First-principles data

r²SCAN+rVV10 predicts that Zn(0001)/Na₂O(110) has a spacing of 2.51 Å.
r²SCAN+rVV10 gives Fm-3m Ir(111) on P21/c MoO2(010) a work of separation of 2.46 J/m², a shortest distance across of 2.00 Å and a contact potential of -0.57 eV.
r²SCAN+rVV10 predicts that I4/mmm La2BiO2(101) on Cmcm ZrSi(010) has a work of separation of 1.33 J/m², a shortest distance across of 2.64 Å and a contact potential of -1.23 eV.
r²SCAN+rVV10 gives a film of cubic ZrC(100) on cubic LaP(100) a shortest distance across of 2.79 Å and an interface dipole of 0.49 eV.